gaseous PtMe, name: methylplatinum by CCSD(T)//ωB97X-D3(BJ) (remark: not checked against measurements; lacks the spin-orbit correction) => first adiabatic ionization energy 8.79 eV
gaseous AlCl2(NiPr2), name: dichloro(diisopropylamido)aluminium by B2GP-PLYP-D3(BJ)//ωB97X-D3(BJ) (remark: not checked against measurements) => first adiabatic ionization energy 7.85 eV, adiabatic electron affinity (AEA) 0.63 eV, E(neutral) − E(anion) at the anion's equilibrium geometry 1.84 eV
gaseous CH2FC by ωB97M-V//ωB97X-D3(BJ) (remark: not checked against measurements) => IE_ad (rearranged cation structure) 6.50 eV
gaseous VCl3(NHMe), name: trichloro(methylamido)vanadium by PBE0-D3(BJ)//ωB97X-D3(BJ) (remark: not checked against measurements; the double hybrid and the other functionals disagree; the ion is at best metastable) => first adiabatic ionization energy 8.58 eV
gaseous Si(allyl)F2, name: (allyl)difluorosilicon by ωB97M-V//ωB97X-D3(BJ) (remark: not checked against measurements) => first adiabatic ionization energy 7.36 eV
gaseous Cu(OH)(dmap), name: (1-dimethylamino-2-propoxo)(hydroxo)copper by PBE0-D3(BJ)//ωB97X-D3(BJ) (remark: not checked against measurements; a ground state's spin is unsure; the ion is at best metastable) => first adiabatic ionization energy 8.07 eV
gaseous CH3CH2CCCH2 by ωB97M-V//ωB97X-D3(BJ) (remark: not checked against measurements) => first adiabatic ionization energy 7.68 eV
gaseous CF2Cl2, name: dichlorodifluoromethane by r2SCAN-D4//ωB97X-D3(BJ) => first adiabatic ionization energy 11.30 eV
gaseous BF2(NH2), name: aminodifluoroborane by ωB97M-V//ωB97X-D3(BJ) (remark: not checked against measurements) => first adiabatic ionization energy 10.94 eV
gaseous WPhF4, name: tetrafluoro(phenyl)tungsten by ωB97M-V//ωB97X-D3(BJ) (remark: not checked against measurements) => first adiabatic ionization energy 8.01 eV
gaseous Cr(CO)5, name: pentacarbonylchromium by ωB97M-V//ωB97X-D3(BJ) (remark: far from the other functionals; a ground state's spin is unsure) => first adiabatic ionization energy 7.45 eV
gaseous NbCl4(CO), name: carbonyltetrachloroniobium by ωB97M-V//ωB97X-D3(BJ) (remark: not checked against measurements) => first adiabatic ionization energy 7.92 eV
gaseous AlHCl, name: chlorohydridoaluminium by CCSD(T)//ωB97X-D3(BJ) => first adiabatic ionization energy 7.42 eV
gaseous MoO2S, name: dioxosulfidomolybdenum by B2GP-PLYP-D3(BJ)//ωB97X-D3(BJ) (remark: not checked against measurements) => first adiabatic ionization energy 9.54 eV, EA (vertical) 2.85 eV, adiabatic electron affinity (AEA) 3.12 eV, E(neutral) − E(anion) at the anion's equilibrium geometry 3.41 eV
gaseous NbCl3(SMe), name: trichloro(methanethiolato)niobium by ωB97M-V//ωB97X-D3(BJ) (remark: not checked against measurements) => first adiabatic ionization energy 7.61 eV
gaseous CH3CHCl by ωB97M-V//ωB97X-D3(BJ) (remark: not checked against measurements) => first adiabatic ionization energy 7.75 eV
gaseous HOCH2CH2O by ωB97M-V//ωB97X-D3(BJ) (remark: not checked against measurements) => IE_ad (rearranged cation structure) 6.44 eV
gaseous GeI2, name: diiodogermylene by CCSD(T)//ωB97X-D3(BJ) (remark: not checked against measurements) => first adiabatic ionization energy 8.93 eV, adiabatic electron affinity (AEA) 1.90 eV
gaseous AlF2, name: aluminium difluoride by ωB97M-V//ωB97X-D3(BJ) => first adiabatic ionization energy 8.57 eV
gaseous ZrMeCl, name: chloro(methyl)zirconium by PBE0-D3(BJ)//ωB97X-D3(BJ) (remark: not checked against measurements; a ground state's spin is unsure) => first adiabatic ionization energy 6.66 eV, EA (vertical) 0.79 eV, adiabatic electron affinity (AEA) 0.89 eV
gaseous NF2CF2 by ωB97M-V//ωB97X-D3(BJ) (remark: not checked against measurements) => first adiabatic ionization energy 8.61 eV
gaseous C2F5CN, name: pentafluoropropionitrile by CCSD(T)//ωB97X-D3(BJ) (remark: not checked against measurements; DFT may falsely share the charge between the ion's pieces) => adiabatic ionization energy (the cation is much stretched) 12.56 eV
gaseous (CF3)2CHOH, name: hexafluoroisopropanol by r2SCAN-D4//ωB97X-D3(BJ) => first adiabatic ionization energy 10.92 eV
gaseous GaCl2(NSi2H6), name: dichloro(disilylamido)gallium by PBE0-D3(BJ)//ωB97X-D3(BJ) (remark: not checked against measurements) => first adiabatic ionization energy 9.23 eV, EA (vertical) 0.29 eV, adiabatic electron affinity (AEA) 1.72 eV, E(neutral) − E(anion) at the anion's equilibrium geometry 3.09 eV
gaseous TaCl3(dmae), name: trichloro(2-dimethylaminoethoxo)tantalum by ωB97M-V//ωB97X-D3(BJ) (remark: not checked against measurements) => first adiabatic ionization energy 6.18 eV
gaseous SeH(tBu), name: (tert-butyl)hydridoselenium by r2SCAN-D4//ωB97X-D3(BJ) (remark: not checked against measurements) => first adiabatic ionization energy 8.39 eV
gaseous NiCl2(thf), name: dichloro(tetrahydrofuran)nickel by r2SCAN-D4//ωB97X-D3(BJ) (remark: not checked against measurements; DFT may falsely share the charge between the ion's pieces) => adiabatic ionization energy (AIE) with the cation as a loose complex of fragments 8.78 eV
gaseous GaEtCl2, name: dichloro(ethyl)gallium by B2GP-PLYP-D3(BJ)//ωB97X-D3(BJ) (remark: not checked against measurements) => first adiabatic ionization energy 9.67 eV, adiabatic electron affinity (AEA) 1.12 eV, E(neutral) − E(anion) at the anion's equilibrium geometry 2.28 eV
gaseous IrO2F, name: fluorodioxoiridium by CCSD(T)//ωB97X-D3(BJ) (remark: not checked against measurements; spin-contaminated) => first adiabatic ionization energy 11.00 eV
gaseous SnCl3(OEt), name: trichloro(ethoxo)tin by r2SCAN-D4//ωB97X-D3(BJ) (remark: not checked against measurements; the ion is at best metastable) => first adiabatic ionization energy 9.57 eV
gaseous CHBr2, name: dibromomethyl radical by PBE0-D3(BJ)//ωB97X-D3(BJ) => first adiabatic ionization energy 8.12 eV
gaseous GaCl2I, name: dichloroiodogallium by CCSD(T)//ωB97X-D3(BJ) (remark: not checked against measurements) => first adiabatic ionization energy 9.86 eV, adiabatic electron affinity (AEA) 1.95 eV